Formula  Space group  Case  Functional  Remark  Result
L12 TiIr3  -  (111)-oriented surface, 4.4 Å thin film  DFT-PBEsol  doubtful  D(E) averaged from about 0.2 eV below to about 0.2 eV above EF 0.779 states/eV per atom
tetragonal Fe2CrCSn  P4/mmm, no. 123  -  DFT (LDA)  -  D(E) averaged from about 0.4 eV below to about 0.4 eV above EF 0.975 states/eV per atom; spin polarisation of the electronic states near the Fermi level -19.36 %; largest local magnetic moment (spin contribution) 1.199 Bohr magnetons
tetragonal Ni4Te3SO4  I4mm, no. 107  -  AM05  -  magnetic moment per atom 0.02 μ_B/atom
Fe2Co3NiPd2  P-1  -  DFT-PBEsol  doubtful: the cells may differ in a second way, such as a distortion that only some of them made, so their differences needn't come from the stated change  energy of mixing ΔE_mix (reference states: Fe2Co3Ni3 and Fe2Co3Pd3, both in space group C2/m) 19.99 meV/atom
tetragonal HfVGe  P4/nmm, no. 129  (001)-oriented surface, 14.4 Å thin film  WC  -  computed band gap 0.00 eV
tetragonal MgLaRu2Ge2  P4mm, no. 99  nickel at the ruthenium position, 1 of 8 replaced  r2SCAN+rVV10  -  ΔE_sub 0.47 eV
monoclinic Bi2Se3O10  C2/c, no. 15  phosphorus at the selenium position (3-fold site), 1 of 6 replaced  DFT-HSE06  -  ΔE_sub -4.16 eV
monoclinic MgCuSTe  Cc, no. 9  -  DFT-r2SCAN  -  D(E) averaged from about 0.4 eV below to about 0.4 eV above EF 0.255 states/eV per atom
KMoPO5Cl  P4/nmm  (100) surface, 12.9 Å film  DFT-HSE06  -  largest local magnetic moment (spin contribution) 0.495 Bohr magnetons
PbS2  -  (010) film, about 10 Å thick, with Sn for the outermost Pb  DFT (LDA)  -  CBM depth below vacuum 4.25 eV
monoclinic Tl2HfSe3  P21/m, no. 11  sheet, 2L  r2SCAN+rVV10  -  directionally averaged hole effective mass (harmonic mean) 0.430 m0
monoclinic AgInSn  P2/m, no. 10  neutral tin vacancy, 24-atom supercell, elemental reference states  PET-MAD-S 1.6 (machine-learned potential)  -  formation enthalpy 0.42 eV
trigonal MgScCu2Ga2  P-3m1, no. 164  neutral gallium on the scandium site, 36-atom supercell, elemental reference states  SevenNet-l3i5 (machine-learned potential)  -  formation enthalpy 1.86 eV
tetragonal Y3AuZn2  P4/mmm, no. 123  neutral gold vacancy, periodic cell with 24 atoms  mBEEF  -  D(E) averaged from about 0.4 eV below to about 0.4 eV above EF 0.748 states/eV per atom
orthorhombic Ba3Au4  Immm, no. 71  -  MACE-MPA-0 (machine-learned potential)  -  K0 35 GPa
cubic BaSrSi  F-43m, no. 216  neutral barium vacancy, 24-atom supercell, elemental reference states  r2SCAN+D4  -  formation enthalpy 2.48 eV
orthorhombic CdHg2SSeTe  Imm2, no. 44  -  DFT-PBEsol  doubtful: it relaxed to a cell whose proportions differ from the given one's by over 8%  V/N 29.3 Å^3/atom
monoclinic aluminum niobate  C2/c, no. 15  neutral hydrogen interstitial, periodic cell with 24 atoms  DFT-r2SCAN  -  net μ_spin per cell 1 Bohr magnetons
orthorhombic AlGaTiO5  Cmc21, no. 36  -  MACE-MPA-0 (machine-learned potential)  -  VRH shear modulus G 71.46 GPa; VRH-averaged elastic modulus E 186.1 GPa; highest Γ-point phonon frequency of the simulation cell 836.1 cm^-1; energy of mixing ΔE_mix (reference states: Al2TiO5 and Ga2TiO5, both in space group Cmcm) 4.257 meV/atom; VRH Poisson's ratio 0.302; longitudinal acoustic velocity (polycrystalline average) 7.712 km/s
tetragonal Ni8Ge  I4/mmm, no. 139  neutral nickel vacancy (next to 2 Ge and 10 Ni), 27-atom cell, Ge-rich growth conditions  DFT-PBEsol  -  formation enthalpy 1.15 eV
tetragonal CaHfIr  P4/nmm, no. 129  -  DFT-r2SCAN  -  formation energy -0.67 eV atom⁻¹
Ag2InAlTe4  I-4  Ga substituting for In, 1 in 5  DFT-HSE06  -  computed widest gap in the density of states around EF 1.570 eV; computed E_LUMO − E_HOMO 1.570 eV
orthorhombic Mg3Au2In  Pmc21, no. 26  (110)-oriented surface, 4.0 Å thin film  DFT-r2SCAN  -  work function Φ 3.77 eV
rhombohedral Ba2LaTaO6  R-3, no. 148  tellurium at the tantalum position, 1 of 4 replaced  MS-PBEl  doubtful: it includes the strain energy of another functional's geometry  ΔE_sub 6.95 eV